DFT (r2SCAN) run on tetragonal Ni₄Pd₃Cu (P4/mmm), (104) face finished: surface energy = 1.68 J/m2
DFT (r2SCAN) run on orthorhombic BaSiBi (Cmcm) finished: magnetization M = 0.00 μ_B/atom
r2SCAN+rVV10 run on tetragonal Al₂SiTe (I4̄2d), (101) face (remark: may be polar) finished: surface energy = 0.94 J/m2
DFT (r2SCAN) run on Zn3V2N5 (Cmc21) finished: density = 5.33 g cm⁻³, energy above the convex hull of competing phases = 55 meV/atom, cohesion energy = 4.39 eV atom⁻¹
DFT (r2SCAN) run on monoclinic Ag₂TaXeF₁₁ (C2/c) finished: density = 4.99 g cm⁻³, energy above the convex hull of competing phases = 12 meV/atom, cohesion energy = 3.59 eV atom⁻¹
r2SCAN0 run on CsPO3 (I-4) finished: calculated minimum direct band gap = 8.13 eV, density = 3.82 g cm⁻³
r2SCAN+U run on orthorhombic KCeCl₃ (Pnma) finished: bulk modulus K = 21 GPa
DFT (r2SCAN) run on orthorhombic VO(PO₄) (Cmcm) finished: bulk modulus K = 134 GPa
r2SCAN+U run on triclinic CrV₃O₈ (P1̄) finished: calculated band gap = 0.83 eV
hybrid DFT (HSE06) run on triclinic PbFe₂O₄ (P1) finished: largest site-resolved magnetic moment = 3.72 Bohr magnetons, magnetization = 0.00 T, energetic preference for ferromagnetism over the lowest-lying alternative ordering = -296 meV per magnetic atom
r2SCAN+U+rVV10 run on orthorhombic NiFe₂Cl₆ (Pnnm) finished: cell volume per atom = 20.1 Å3/atom
PBEsol+DMFT at 600 K, paramagnetic run on tetragonal MnTh₂N₄ (I4/mmm), double counting: following, bands: pbesol, kelvin: 600 finished: gap in the paramagnetic DMFT spectral function = 0.0 eV, maximum persistent local magnetic moment along one axis in the paramagnetic state (DMFT) = 2.59 Bohr magnetons, maximum instantaneous local moment along a single axis (DMFT) = 2.92 Bohr magnetons